First-principles data

With DD-RSH-CAM, we obtain for N(i) in anatase titania (No. 141) (remark: a lower state may be missing; this method missed its lab check) a transition level above valence band (+3/+2) of 2.98 eV and a transition level below conduction band (+3/+2) of 1.68 eV.
Calculations on the reaction MoH(CO)(g) + e⁻ → Mo(CO)(g) + H⁻(g) with r2SCAN-D4//ωB97X-D3(BJ) (remark: not checked against measurements) yield a thermochemical threshold energy at 0 K of 2.02 eV.
Calculations on a surface Si atom (bonded to 2 Si and 3 Ti, and to F of the adsorbate; 0.1 Å below the adsorbate-free surface's top heavy atom) beside reacted WF6 (split into F4W (on Si and Ti), F (on Si and Ti) and F (on Ti)) on clean C54 TiSi2(001) surface (θ = 0.64 nm⁻²) with r2SCAN ΔSCF on r2SCAN+rVV10 geometries (remark: its lab check passed, but had no case like this; the thin slab distorts; the surface is metastable, as it has a lower form; other products may be lower) yield a core-level Si 2p3/2 binding energy (from the Fermi level, calibrated to one measured line) of 100.16 eV, a core-level Si 2p3/2 binding-energy shift (relative to the substrate's own line) of 1.19 eV, an initial-state part of the Si 2p3/2 shift (relative to the substrate's own line) of 1.16 eV and a final-state (screening) part of the Si 2p3/2 shift (relative to the substrate's own line) of 0.03 eV.
With B2GP-PLYP-D3(BJ)//ωB97X-D3(BJ), we obtain for the reaction TiOCl(g) + e⁻ → TiO⁺(g) + Cl(g) + 2e⁻ (remark: not checked against measurements) a thermochemical threshold energy at 0 K of 11.38 eV.